Task: estimate the RPBE//r2SCAN+rVV10 result for the reaction O-SiH3* + Me2NNH2 → O-SiH2(NHNMe2)* + H2 (co-reactant's ligand exchange; following O-H* + SiH3(NiPr2) → O-SiH3* + HNiPr2; the grafted Si is bonded to one O of the surface) on α-cristobalite SiO2(101) slab with 4.9 single Si–OH groups per square nanometer of surface (1.63 nm² cell) (remark: not checked against measurements).
Answer: adsorption energy before reaction (negative if bound) -0.18 eV, reaction energy (from the separated reactants to the separated products) -0.43 eV, reaction energy (from the separated reactants to the separated products, at the best site found) -0.55 eV, reaction energy (from the separated reactants to the adsorbed products, before desorption) -0.43 eV and desorption energy of the gaseous product 0.00 eV